DFT results

When electrons in orthorhombic Rb₂CuTaS₄ (space group Fddd) is calculated with r2SCAN + SOC, the thermoelectric power at room temperature and a carrier density of 1e+18 cm⁻³ is -690 μV K⁻¹, the thermoelectric power at room temperature and a carrier density of 1e+19 cm⁻³ is -492 μV K⁻¹, the thermoelectric power at room temperature and a carrier density of 1e+20 cm⁻³ is -292 μV K⁻¹ and the thermoelectric power at room temperature and a carrier density of 1e+21 cm⁻³ is -89 μV K⁻¹.
When holes in monoclinic Ca₂Sb₂O₂Se₃ (space group C2/m) is calculated with HSE06 + SOC, the thermoelectric power at room temperature and a carrier density of 1e+18 cm⁻³ is 369 μV K⁻¹, the thermoelectric power at room temperature and a carrier density of 1e+19 cm⁻³ is 182 μV K⁻¹ and the thermoelectric power at room temperature and a carrier density of 1e+20 cm⁻³ is 56 μV K⁻¹.
We ran r2SCAN + SOC on electrons in tetragonal YCu₂ScO₂Se₂ (space group P4mm) (remark: The undoped crystal's own electrons and holes change the coefficient by 10 μV/K or more up to 10¹⁸ per cm³ at 900 K, and the second set's often at heavier doping and lower temperature too. Those values hang on the gap, and on giving electrons and holes the same relaxation time. r2SCAN usually makes a gap too narrow. HSE06 gives these bands a gap of 2.10 eV) and found that its thermoelectric power at room temperature and a carrier density of 1e+18 cm⁻³ is -577 μV K⁻¹, its thermoelectric power at room temperature and a carrier density of 1e+19 cm⁻³ is -379 μV K⁻¹, its thermoelectric power at room temperature and a carrier density of 1e+20 cm⁻³ is -185 μV K⁻¹ and its thermoelectric power at room temperature and a carrier density of 1e+21 cm⁻³ is -41 μV K⁻¹.
We ran HSE06 + SOC on electrons in cubic BiRhSe (space group P2₁3) and found that its thermoelectric power at room temperature and a carrier density of 1e+18 cm⁻³ is -616 μV K⁻¹, its thermoelectric power at room temperature and a carrier density of 1e+19 cm⁻³ is -419 μV K⁻¹, its thermoelectric power at room temperature and a carrier density of 1e+20 cm⁻³ is -228 μV K⁻¹ and its thermoelectric power at room temperature and a carrier density of 1e+21 cm⁻³ is -72 μV K⁻¹.
We ran r2SCAN + SOC on holes in CrVO4-type InPO₄ (space group Cmcm) and found that its thermoelectric power at room temperature and a carrier density of 1e+18 cm⁻³ is 558 μV K⁻¹, its thermoelectric power at room temperature and a carrier density of 1e+19 cm⁻³ is 361 μV K⁻¹, its thermoelectric power at room temperature and a carrier density of 1e+20 cm⁻³ is 176 μV K⁻¹ and its thermoelectric power at room temperature and a carrier density of 1e+21 cm⁻³ is 62 μV K⁻¹.
When holes in hexagonal Pr₂O₃ is calculated with r2SCAN + SOC, the thermoelectric power at room temperature and a carrier density of 1e+18 cm⁻³ is 721 μV K⁻¹, the thermoelectric power at room temperature and a carrier density of 1e+19 cm⁻³ is 524 μV K⁻¹, the thermoelectric power at room temperature and a carrier density of 1e+20 cm⁻³ is 339 μV K⁻¹ and the thermoelectric power at room temperature and a carrier density of 1e+21 cm⁻³ is 190 μV K⁻¹.
When holes in P2S7 (space group P-1) is calculated with r2SCAN + SOC, the thermoelectric power at room temperature and a carrier density of 1e+18 cm⁻³ is 627 μV K⁻¹, the thermoelectric power at room temperature and a carrier density of 1e+19 cm⁻³ is 430 μV K⁻¹, the thermoelectric power at room temperature and a carrier density of 1e+20 cm⁻³ is 235 μV K⁻¹ and the thermoelectric power at room temperature and a carrier density of 1e+21 cm⁻³ is 64 μV K⁻¹.
We ran HSE06 + SOC on electrons in Sr2Mg(BO3)2 (space group R-3m) and found that its thermoelectric power at room temperature and a carrier density of 1e+18 cm⁻³ is -408 μV K⁻¹, its thermoelectric power at room temperature and a carrier density of 1e+19 cm⁻³ is -217 μV K⁻¹ and its thermoelectric power at room temperature and a carrier density of 1e+20 cm⁻³ is -71 μV K⁻¹.
We ran HSE06 + SOC on holes in Sr3Ga3Ge2TaO14 (space group P321) and found that its thermoelectric power at room temperature and a carrier density of 1e+18 cm⁻³ is 742 μV K⁻¹, its thermoelectric power at room temperature and a carrier density of 1e+19 cm⁻³ is 544 μV K⁻¹, its thermoelectric power at room temperature and a carrier density of 1e+20 cm⁻³ is 348 μV K⁻¹ and its thermoelectric power at room temperature and a carrier density of 1e+21 cm⁻³ is 158 μV K⁻¹.
When electrons in Sr3MgPdO6 (space group R-3c) is calculated with HSE06 + SOC (remark: The electrons are so heavy that they may hop rather than move in bands, which the calculation assumes), the thermoelectric power at room temperature and a carrier density of 1e+18 cm⁻³ is -819 μV K⁻¹, the thermoelectric power at room temperature and a carrier density of 1e+19 cm⁻³ is -620 μV K⁻¹, the thermoelectric power at room temperature and a carrier density of 1e+20 cm⁻³ is -423 μV K⁻¹ and the thermoelectric power at room temperature and a carrier density of 1e+21 cm⁻³ is -230 μV K⁻¹.
We ran HSE06 + SOC on electrons in tetragonal CsAuCl₃ perovskite (space group I4/mmm) and found that its thermoelectric power at room temperature and a carrier density of 1e+18 cm⁻³ is -530 μV K⁻¹, its thermoelectric power at room temperature and a carrier density of 1e+19 cm⁻³ is -332 μV K⁻¹, its thermoelectric power at room temperature and a carrier density of 1e+20 cm⁻³ is -138 μV K⁻¹ and its thermoelectric power at room temperature and a carrier density of 1e+21 cm⁻³ is -19 μV K⁻¹.
We ran r2SCAN + SOC on holes in high-temperature BaGeO₃ (remark: The holes are so heavy that they may hop rather than move in bands, which the calculation assumes) and found that its thermoelectric power at room temperature and a carrier density of 1e+18 cm⁻³ is 787 μV K⁻¹, its thermoelectric power at room temperature and a carrier density of 1e+19 cm⁻³ is 588 μV K⁻¹, its thermoelectric power at room temperature and a carrier density of 1e+20 cm⁻³ is 391 μV K⁻¹ and its thermoelectric power at room temperature and a carrier density of 1e+21 cm⁻³ is 199 μV K⁻¹.
When holes in WSe2 (space group P-6m2) is calculated with HSE06 + SOC, the thermoelectric power at room temperature and a carrier density of 1e+18 cm⁻³ is 510 μV K⁻¹, the thermoelectric power at room temperature and a carrier density of 1e+19 cm⁻³ is 319 μV K⁻¹, the thermoelectric power at room temperature and a carrier density of 1e+20 cm⁻³ is 164 μV K⁻¹ and the thermoelectric power at room temperature and a carrier density of 1e+21 cm⁻³ is 33 μV K⁻¹.
We ran HSE06 + SOC on holes in monoclinic K₃NaW₂O₈ (space group C2/c) (remark: The holes are so heavy that they may hop rather than move in bands, which the calculation assumes) and found that its thermoelectric power at room temperature and a carrier density of 1e+18 cm⁻³ is 827 μV K⁻¹, its thermoelectric power at room temperature and a carrier density of 1e+19 cm⁻³ is 629 μV K⁻¹, its thermoelectric power at room temperature and a carrier density of 1e+20 cm⁻³ is 430 μV K⁻¹ and its thermoelectric power at room temperature and a carrier density of 1e+21 cm⁻³ is 231 μV K⁻¹.
When electrons in monoclinic CdBeSe₂ (space group Cm) is calculated with HSE06 + SOC, the thermoelectric power at room temperature and a carrier density of 1e+18 cm⁻³ is -276 μV K⁻¹, the thermoelectric power at room temperature and a carrier density of 1e+19 cm⁻³ is -109 μV K⁻¹ and the thermoelectric power at room temperature and a carrier density of 1e+20 cm⁻³ is -29 μV K⁻¹.
We ran HSE06 + SOC on holes in rock-salt RbBr (space group Fm-3m) and found that its thermoelectric power at room temperature and a carrier density of 1e+18 cm⁻³ is 671 μV K⁻¹, its thermoelectric power at room temperature and a carrier density of 1e+19 cm⁻³ is 473 μV K⁻¹, its thermoelectric power at room temperature and a carrier density of 1e+20 cm⁻³ is 279 μV K⁻¹ and its thermoelectric power at room temperature and a carrier density of 1e+21 cm⁻³ is 120 μV K⁻¹.
We ran r2SCAN + SOC on holes in triclinic Ca₂V₂O₇ (space group P1̄) (remark: The holes are so heavy that they may hop rather than move in bands, which the calculation assumes) and found that its thermoelectric power at room temperature and a carrier density of 1e+18 cm⁻³ is 705 μV K⁻¹, its thermoelectric power at room temperature and a carrier density of 1e+19 cm⁻³ is 507 μV K⁻¹, its thermoelectric power at room temperature and a carrier density of 1e+20 cm⁻³ is 311 μV K⁻¹ and its thermoelectric power at room temperature and a carrier density of 1e+21 cm⁻³ is 129 μV K⁻¹.
When electrons in hexagonal BaNbO₃ (space group P6₃/mmc) is calculated with r2SCAN + SOC (remark: The undoped crystal's own electrons and holes change the coefficient by 10 μV/K or more up to 10¹⁹ per cm³ at 300 K, up to 10²⁰ at 600 K and up to 10²¹ at 900 K, and the second set's often at heavier doping and lower temperature too. Those values, of which some even have their sign reversed, hang on the gap, and on giving electrons and holes the same relaxation time. r2SCAN usually makes a gap too narrow. HSE06 gives these bands a gap of 0.84 eV), the thermoelectric power at room temperature and a carrier density of 1e+18 cm⁻³ is 65 μV K⁻¹, the thermoelectric power at room temperature and a carrier density of 1e+19 cm⁻³ is -66 μV K⁻¹, the thermoelectric power at room temperature and a carrier density of 1e+20 cm⁻³ is -165 μV K⁻¹ and the thermoelectric power at room temperature and a carrier density of 1e+21 cm⁻³ is -56 μV K⁻¹.
We ran HSE06 + SOC on holes in hexagonal BaTiSi₃O₉ (space group P6̄c2) and found that its thermoelectric power at room temperature and a carrier density of 1e+18 cm⁻³ is 693 μV K⁻¹, its thermoelectric power at room temperature and a carrier density of 1e+19 cm⁻³ is 495 μV K⁻¹, its thermoelectric power at room temperature and a carrier density of 1e+20 cm⁻³ is 296 μV K⁻¹ and its thermoelectric power at room temperature and a carrier density of 1e+21 cm⁻³ is 106 μV K⁻¹.
When electrons in rhombohedral AlGeSe (space group R3̄m) is calculated with r2SCAN + SOC (remark: The undoped crystal's own electrons and holes change the coefficient by 10 μV/K or more up to 10¹⁸ per cm³ at 900 K, and the second set's often at heavier doping and lower temperature too. Those values hang on the gap, and on giving electrons and holes the same relaxation time. r2SCAN usually makes a gap too narrow. HSE06 gives these bands a gap of 1.27 eV), the thermoelectric power at room temperature and a carrier density of 1e+18 cm⁻³ is -555 μV K⁻¹, the thermoelectric power at room temperature and a carrier density of 1e+19 cm⁻³ is -358 μV K⁻¹, the thermoelectric power at room temperature and a carrier density of 1e+20 cm⁻³ is -169 μV K⁻¹ and the thermoelectric power at room temperature and a carrier density of 1e+21 cm⁻³ is -46 μV K⁻¹.
We ran r2SCAN + SOC on electrons in trigonal Cr₂ZrO₈ (space group P3̄m1) and found that its thermoelectric power at room temperature and a carrier density of 1e+18 cm⁻³ is -612 μV K⁻¹, its thermoelectric power at room temperature and a carrier density of 1e+19 cm⁻³ is -416 μV K⁻¹, its thermoelectric power at room temperature and a carrier density of 1e+20 cm⁻³ is -230 μV K⁻¹ and its thermoelectric power at room temperature and a carrier density of 1e+21 cm⁻³ is -83 μV K⁻¹.
We ran r2SCAN + SOC on electrons in B-Ta₂O₅ and found that its thermoelectric power at room temperature and a carrier density of 1e+18 cm⁻³ is -726 μV K⁻¹, its thermoelectric power at room temperature and a carrier density of 1e+19 cm⁻³ is -528 μV K⁻¹, its thermoelectric power at room temperature and a carrier density of 1e+20 cm⁻³ is -332 μV K⁻¹ and its thermoelectric power at room temperature and a carrier density of 1e+21 cm⁻³ is -155 μV K⁻¹.
We ran HSE06 on holes in scheelite-type SmAsO₄ and found that its thermoelectric power at room temperature and a carrier density of 1e+18 cm⁻³ is 748 μV K⁻¹, its thermoelectric power at room temperature and a carrier density of 1e+19 cm⁻³ is 550 μV K⁻¹, its thermoelectric power at room temperature and a carrier density of 1e+20 cm⁻³ is 353 μV K⁻¹ and its thermoelectric power at room temperature and a carrier density of 1e+21 cm⁻³ is 168 μV K⁻¹.
We ran HSE06 + SOC on electrons in monoclinic Sb₂F₇ (space group P2₁/m) and found that its thermoelectric power at room temperature and a carrier density of 1e+18 cm⁻³ is -645 μV K⁻¹, its thermoelectric power at room temperature and a carrier density of 1e+19 cm⁻³ is -447 μV K⁻¹, its thermoelectric power at room temperature and a carrier density of 1e+20 cm⁻³ is -256 μV K⁻¹ and its thermoelectric power at room temperature and a carrier density of 1e+21 cm⁻³ is -91 μV K⁻¹.
We ran HSE06 + SOC on holes in SrYCuTe2Se (space group Cmcm) and found that its thermoelectric power at room temperature and a carrier density of 1e+18 cm⁻³ is 384 μV K⁻¹, its thermoelectric power at room temperature and a carrier density of 1e+19 cm⁻³ is 206 μV K⁻¹, its thermoelectric power at room temperature and a carrier density of 1e+20 cm⁻³ is 102 μV K⁻¹ and its thermoelectric power at room temperature and a carrier density of 1e+21 cm⁻³ is 26 μV K⁻¹.
We ran HSE06 + SOC on holes in Zn2TiF8 (space group C2/m) and found that its thermoelectric power at room temperature and a carrier density of 1e+18 cm⁻³ is 768 μV K⁻¹, its thermoelectric power at room temperature and a carrier density of 1e+19 cm⁻³ is 570 μV K⁻¹, its thermoelectric power at room temperature and a carrier density of 1e+20 cm⁻³ is 372 μV K⁻¹ and its thermoelectric power at room temperature and a carrier density of 1e+21 cm⁻³ is 174 μV K⁻¹.
When holes in Ag2HgSiTe4 (space group I-42m) is calculated with HSE06 + SOC, the thermoelectric power at room temperature and a carrier density of 1e+18 cm⁻³ is 400 μV K⁻¹, the thermoelectric power at room temperature and a carrier density of 1e+19 cm⁻³ is 228 μV K⁻¹, the thermoelectric power at room temperature and a carrier density of 1e+20 cm⁻³ is 97 μV K⁻¹ and the thermoelectric power at room temperature and a carrier density of 1e+21 cm⁻³ is 43 μV K⁻¹.
We ran r2SCAN + SOC on electrons in CuHg2BSe4 (space group I-4) (remark: The undoped crystal's own electrons and holes change the coefficient by 10 μV/K or more up to 10¹⁸ per cm³ at 300 K, up to 10¹⁸ at 600 K and up to 10¹⁹ at 900 K, and the second set's often at heavier doping and lower temperature too. Those values hang on the gap, and on giving electrons and holes the same relaxation time. r2SCAN usually makes a gap too narrow) and found that its thermoelectric power at room temperature and a carrier density of 1e+18 cm⁻³ is -90 μV K⁻¹ and its thermoelectric power at room temperature and a carrier density of 1e+19 cm⁻³ is -49 μV K⁻¹.
We ran HSE06 + SOC on holes in hexagonal YF₃ (space group P6₃/m) and found that its thermoelectric power at room temperature and a carrier density of 1e+18 cm⁻³ is 703 μV K⁻¹, its thermoelectric power at room temperature and a carrier density of 1e+19 cm⁻³ is 505 μV K⁻¹, its thermoelectric power at room temperature and a carrier density of 1e+20 cm⁻³ is 308 μV K⁻¹ and its thermoelectric power at room temperature and a carrier density of 1e+21 cm⁻³ is 121 μV K⁻¹.
We ran r2SCAN + SOC on electrons in rhombohedral Sr₃(BO₃)₂ (space group R3̄c) and found that its thermoelectric power at room temperature and a carrier density of 1e+18 cm⁻³ is -400 μV K⁻¹, its thermoelectric power at room temperature and a carrier density of 1e+19 cm⁻³ is -210 μV K⁻¹ and its thermoelectric power at room temperature and a carrier density of 1e+20 cm⁻³ is -67 μV K⁻¹.
We ran r2SCAN + SOC on electrons in orthorhombic K₂NaInAs₂ (space group Ibam) and found that its thermoelectric power at room temperature and a carrier density of 1e+18 cm⁻³ is -259 μV K⁻¹, its thermoelectric power at room temperature and a carrier density of 1e+19 cm⁻³ is -97 μV K⁻¹ and its thermoelectric power at room temperature and a carrier density of 1e+20 cm⁻³ is -40 μV K⁻¹.
We ran HSE06 + SOC on electrons in CsB9H14 (space group P-1) and found that its thermoelectric power at room temperature and a carrier density of 1e+18 cm⁻³ is -666 μV K⁻¹, its thermoelectric power at room temperature and a carrier density of 1e+19 cm⁻³ is -468 μV K⁻¹, its thermoelectric power at room temperature and a carrier density of 1e+20 cm⁻³ is -271 μV K⁻¹ and its thermoelectric power at room temperature and a carrier density of 1e+21 cm⁻³ is -93 μV K⁻¹.